DFT results

Crystal  System  Functional  Remark  Segregation energy from a substitutional site in bulk Cu (negative if bound) (most stable site) [eV]
S in the fcc-Cu Σ9(111)/(1̄1̄5)[11̄0] asymmetric tilt GB  1.00 nm² per solute atom  r²SCAN  this method missed its lab check  -0.65